compound; symmetry; system; functional; result
GeSiO4; P21/c; (001) surface, 4.7 Å film; PBE+D3; electron affinity χ 4.22 eV
B₃N₂As; Imm2, orthorhombic; (100) slab, d_slab = 8.6 Å; DFT (PBE); calculated direct gap Eg,dir 1.698 eV
GeCr₂SiTe₆; R3, rhombohedral; 2D sheet, 3-layer-thick film; r2SCAN+rVV10; total magnetic moment per atom 0.60 μB/atom
Zr₄HfSe₁₀; R3̄m, rhombohedral; neutral selenium monovacancy (site 3 of 5), 45 atoms per supercell; DFT (PBEsol); "average outward breathing displacement of the defect's nearest neighbours 0.018 angstrom; greatest distance moved by any host atom 0.461 angstrom"